| formula | space group | case | functional | remark | isotropic hyperfine coupling A_iso of the ⁷³Ge nucleus [MHz] | ⁷³Ge anisotropic hf coupling A_aniso (A∥ = A_iso + 2A_aniso) [MHz] |
|---|---|---|---|---|---|---|
| diamond-cubic Ge | Fd-3m | C_i, at the measured lattice, charge +1, spin 1/2, about C2v symmetry, nucleus: Ge with 1 C at 1.86 Å and 2 Ge at 2.39 Å, 1.86 Å from the atom with the most spin | DD-PBE0 on HSE06 geometries | the isotropic part lacks core polarization | 10.1 | 0.31 |
| alpha-quartz GeO2 | P3121 | Si_Ge-Al_Ge associate, charge 0, spin 1/2, about C1 symmetry, nucleus: Ge with 4 O at 1.73 to 1.75 Å, 3.72 Å from the atom with the most spin | DD-PBE0 on HSE06 geometries | HSE06, which gave the structure, may spread the hole too far; the isotropic part lacks core polarization | 0.62 | -0.05 |